{"formula": "second intermediate that forms as HF cleaves the Si–N bond of an aqueous Si(NH2)F2-N(SiH3)2 cluster representing silicon nitride", "case": "3 further explicit waters, etchant at 1 mol/L, associative path; at this point: adduct", "xc": "ωB97M-V/SMD//B3LYP-D4", "Si-N WBO (bond to leaving group)": 0.63, "IAO net charge q(Si) of the central atom [e]": 1.89, "leaving N atom charge (IAO) [e]": -1.33, "Wiberg bond order of the new Si–O bond": 0.39}
{"formula": "the first intermediate in the aqueous cleavage of the Si-N bond of SiF3-NH2 (a cluster model of silicon nitride) by HF with H3O⁺", "case": "3 further explicit waters, etchant at 1 mol/L, its parts already together, associative path; at this point: adduct", "xc": "ωB97M-V/SMD//B3LYP-D4", "Si-N WBO (bond to leaving group)": 0.49, "IAO net charge q(Si) of the central atom [e]": 2.08, "leaving N atom charge (IAO) [e]": -0.79}
{"formula": "first transition state in the aqueous cleavage of the Si-N bond of Si(NHSiH3)2F-NHSiH3 (a cluster model of silicon nitride) by H3PO4 with H3O⁺", "case": "3 further explicit waters, etchant at 1 mol/L, its parts already together, associative path; at this point: Si-O forms", "xc": "ωB97M-V/SMD//B3LYP-D4", "Si-N WBO (bond to leaving group)": 0.55, "IAO net charge q(Si) of the central atom [e]": 1.88, "leaving N atom charge (IAO) [e]": -0.95, "bond order (Wiberg) of the nascent Si–O bond": 0.04}
{"formula": "fourth intermediate in the aqueous cleavage of the Si-N bond of Si(NHSiH3)2F-NHSiH3 (a cluster model of silicon nitride) by F⁻", "case": "3 further explicit waters, etchant at 1 mol/L, associative path; at this point: adduct", "xc": "ωB97M-V/SMD//B3LYP-D4", "Si-N WBO (bond to leaving group)": 0.33, "IAO net charge q(Si) of the central atom [e]": 1.80, "leaving N atom charge (IAO) [e]": -0.93, "Wiberg bond order of the new Si–O bond": 0.59}